First-principles data

Calculations on an O vacancy holding two H in amorphous In-Ga-Zn oxide (In:Ga:Zn = 2:1:3) with DD-PBE0 (remark: a learned potential made the glass; not checked against measurements) yield a standard deviation of the (+2/0) charge transition level over sites of 0.18 eV and a σ of ε(+2/0) over sites, after any downhill hop at each charge of 0.20 eV.
Calculations on the HN(CH3)2 adsorbate on a Mo/Si-terminated (110) slab of tetragonal MoSi2 with RPBE//rev-vdW-DF2 (remark: the same calculation in rev-vdW-DF2 missed its lab check) yield a binding energy to the surface (negative if bound) of -0.50 eV and a reaction energy to form it from the gases CH4, NH3 and H2 of 1.69 eV.
Calculations on a C atom (in a molecule with no bond to the surface; bonded to 3 H and Si; one of 3 alike) of intact adsorbed SiMe3(OEt) on α-cristobalite SiO2(101) slab with single (Q3) silanols at a coverage of 4.9 nm⁻² (adsorption density 0.61 nm⁻²) with r2SCAN ΔSCF on r2SCAN+rVV10 geometries (remark: not checked against measurements) yield a core-level C 1s binding-energy shift (relative to C bonded to 3 H and Si in gaseous SiMe3(OEt)) of -0.10 eV, an initial-state part of the C 1s shift (relative to C bonded to 3 H and Si in gaseous SiMe3(OEt)) of 0.53 eV and a final-state (screening) part of the C 1s shift (relative to C bonded to 3 H and Si in gaseous SiMe3(OEt)) of -0.63 eV.
With r2SCAN, we obtain for an O vacancy filled by one H in amorphous In-Ga-Zn oxide, In:Ga:Zn atomic ratio 1:3:6 (charge state 0, H bonded to Ga (1.69 Å) and Zn (1.76 Å), closest O 2.62 Å away from H) (remark: a learned potential made the glass) a Bader atomic charge of H of -0.48 e.
With B3LYP-D4/C-PCM, we obtain for the intermediate in the aqueous cleavage of the Si-O bond of Si(OH)3-OSiF3 (a cluster model of SiO2) by HF with H3O⁺ (3 further explicit waters, etchant at 1 mol/L, its parts already together, associative path; at this point: adduct) a Si(central)–O(leaving) bond length of 1.746 Å, a Si-F bond length (entering group) of 1.714 Å and a bond angle between the newly attached and departing groups of 177 deg.
With PBEsol ΔSCF on r2SCAN+rVV10 geometries, we obtain for a C atom (bonded to 2 N, and to 3 W of the surface) of intact adsorbed 1,3-dimethylimidazol-2-ylidene on clean (110) surface of tungsten (adsorption density 0.88 nm⁻²) (remark: its lab check passed, but had no case like this) a C 1s binding energy (referenced to the Fermi level, calibrated to one measured line) of 285.15 eV.
Calculations on a C atom (in C5MoO5; bonded to O and Mo; C-O 1.14 Å, C-Mo 2.08 Å; one of 4 alike) of the adsorbed product of the step Mo(CO)6 → Mo(CO)5* + CO on hydroxylated monoclinic HfO2(-111), with 2.3 terminal OH and 2.3 bridging OH per nm² (coverage 0.76 per nm²) with HSE06 ΔSCF on r2SCAN+rVV10 geometries (remark: not checked against measurements; the product may have lower forms) yield a core-level C 1s binding-energy shift (relative to C bonded to O and Mo in gaseous hexacarbonylmolybdenum) of -1.15 eV.
With scalar-relativistic r2SCAN, we obtain for an isolated Co⁰–Sn⁰ atom pair (lowest-energy state found, with respect to the isolated atoms) (remark: not checked against measurements; r2SCAN's free Co atom has a configuration that isn't the lowest in CCSD(T)) a pair potential V(r) at r = 1 Å of 155.2 eV, a pair potential V(r) at r = 1.1 Å of 98.56 eV, a pair potential V(r) at r = 1.2 Å of 62.46 eV, a pair potential V(r) at r = 1.3 Å of 39.43 eV, a pair potential V(r) at r = 1.4 Å of 24.69 eV and a pair potential V(r) at r = 1.5 Å of 15.25 eV.
With PBE0-D3(BJ)//ωB97X-D3(BJ), we obtain for the gas-phase dissociative ionization e⁻ + MoF5(NH2) → MoF5 + NH2⁺ + 2 e⁻ (remark: not checked against measurements) a thermochemical threshold at 0 K of 13.21 eV.
With r2SCAN, we obtain for 4H-SiC (P63mc) with a substitutional Te concentration of 1.3×10²¹/cm³ (2.78% of C lattice sites) (periodic array of neutral dopants, site beside 4 Si (hexagonal), at the undoped r2SCAN lattice, site symmetry m) (remark: not checked against measurements; another form is close in energy, and other methods may prefer it) a mean nearest-neighbour distance of tellurium of 2.369 Å, a shortest nearest-neighbour bond length at the tellurium atom of 2.333 Å, a d_max(Te–NN) of 2.462 Å, a Te displacement from the substitutional site of 0.15 Å, a ⟨d_NN⟩ of the replaced atom in the pure host of 1.886 Å and a mean Δa/a_0 (free cell) of 0.981 %.
Calculations on monoclinic HfO2, space group P21/c, with Y on 3.12% and Ta on 3.12% of cation sites (zero stress, one Hf30YTaO64 special quasirandom structure (SQS)) with PBEsol (remark: not checked against measurements) yield a shortest cell edge in the pseudocubic setting of 5.104 Å, an intermediate-length cell edge in the pseudocubic setting of 5.179 Å and a longest pseudocubic axis of 5.275 Å.
Calculations on Mo(s) formation from MoCl4(g) and 4 SiH(CH3)3(g) with 4 SiCl(CH3)3(g) and 2 H2(g) as by-products with r2SCAN+rVV10//rev-vdW-DF2 (remark: this method missed its lab check, putting depositions too far uphill) yield an electronic energy change of the reaction, ΔE of -3.47 eV, a thermodynamic driving force as ΔG of reaction at 200 °C, each gas at 1 bar of -3.76 eV, a thermodynamic driving force as ΔG of reaction at 300 °C, each gas at 1 bar of -3.81 eV and a thermodynamic driving force as ΔG of reaction at 400 °C, each gas at 1 bar of -3.87 eV.
Calculations on the gas-phase dissociative ionization e⁻ + Pt(MeCp)Me → Pt(MeCp)⁺ + CH3 + 2 e⁻ with PBE0-D3(BJ)//ωB97X-D3(BJ) (remark: not checked against measurements; a ground state's spin is unsure) yield a thermochemical threshold at 0 K of 9.61 eV.
Calculations on one CH4 molecule in Si28B6P4O75 model of BPSG with three B and two P for every 14 Si with transition-state theory on r2SCAN on r2SCAN+rVV10 geometries (remark: not checked against measurements; the glass is a bond-switching model; uncertain by an order of magnitude or more; a real film may be far more permeable; in some cells counted from a lower form of the glass, or the gas only turns or shifts at the saddle) yield a log10 of the permeation coefficient in mol/(m·s·Pa) (low-pressure limit, 25 °C, median of 5 cells) of -43.4, a log10 of the permeation coefficient in mol/(m·s·Pa) (low-pressure limit, 200 °C, median of 5 cells) of -32.9, a log10 of the permeation coefficient in mol/(m·s·Pa) (low-pressure limit, 400 °C, median of 5 cells) of -27.5 and a log10 of the permeation coefficient in mol/(m·s·Pa) (low-pressure limit, 900 °C, median of 5 cells) of -21.9.
Calculations on an O vacancy with 2 N in place of 2 O beside it near the interface of amorphous Al2O3 on bixbyite In2O3(001) (within non-crystalline Al2O3, 0.1 Å from interface no. 1) with TASK (remark: one site in one model; a metastable level in HSE06; includes a wider rearrangement of the stack; the same calculation in HSE06 missed its lab check) yield a charge-transition level (+2/+1) above the valence band edge of bixbyite In2O3 of 0.71 eV and a charge-transition level (+1/0) above the valence band edge of bixbyite In2O3 of 1.07 eV.
With r2SCAN, we obtain for near-interfacial V_O defect with one F atom added, a-Al2O3 on a-InGaZnO4 (within non-crystalline Al2O3, 2.0 Å from interface no. 1) (remark: one site in one model; a lower structure may be missing; not checked against measurements) a DFT reaction energy of passivation against F2 molecules, E_F at mid-gap in amorphous InGaZnO4 (negative values exothermic) of -4.49 eV and an energy of reaction for passivation from HF with 1/2 H2 given off, Fermi energy at midgap of amorphous InGaZnO4 (negative = exothermic) of -1.67 eV.